First-principles data

GW (G0W0@r2SCAN) gives PbRbGeO3F [P-6m2] (lattice fixed to that of CsPbGeO3F) a calculated band gap of 4.88 eV.

MS0 predicts that AgSn2Se3 [Immm] (-1% biaxial strain in the (001) plane) has a density of states within about 0.2 eV of the Fermi level of 0.335 states/eV per atom.

HSE06 predicts that BaCa5O6 (barium calcium oxide) [C2/m] ((001)-plane biaxial strain: -1.5%) has a volume of 14.8 Å³ per atom.

r²SCAN predicts that Nb4MnRu intermetallic [Pmma] has a density of states within about 0.4 eV of the Fermi level of 0.665 states/eV per atom and an energy relative to the Pmmn order of 5.817 meV/atom.

mBEEF predicts that Al3NiCoIrZr3 [P-62c] has a density of states within about 0.4 eV of the Fermi level of 0.500 states/eV per atom and an energy relative to the P-6 order of 3.863 meV/atom.

PET-MAD-S 1.6 (machine-learned potential) predicts that Ba4SnBr10 (barium tin bromide) [I4/m] has a formation energy of -2.33 eV per atom.

HSE06 predicts that Pt3Cu4 [R3m] has a density of states within about 0.2 eV of the Fermi level of 0.320 states/eV per atom.

r2SCAN+D3(BJ) gives Ti2SnPtTe8 (titanium tin platinum telluride) [P2/m] a formation energy of -0.49 eV per atom.